Simulation summary

Within HSE06, Au on Ga's site in β-Ga2O3 in C2/m (charge +1, spin 1/2, on the Ga site with 6 O at a mean 2.00 Å, about C1 symmetry, nucleus: Ga with 4 O at 1.83 to 1.85 Å, 3.42 Å from the atom with the most spin) (remark: the isotropic part lacks core polarization) is found to have a ⁶⁹Ga principal hyperfine coupling constant (smallest in magnitude) of -16.2 MHz, a ⁶⁹Ga principal hyperfine coupling constant (second largest in magnitude) of -24.1 MHz and a gallium-69 hyperfine parameter along the principal axis of strongest coupling of -24.6 MHz.
Within B2GP-PLYP-D3(BJ)//ωB97X-D3(BJ), the gas-phase dissociation Zr(tBu)(OMe)3 → Zr(tBu)(OMe)2 + OCH3 (remark: not checked against measurements) is found to have a ΔE_diss(0 K) of 5.17 eV.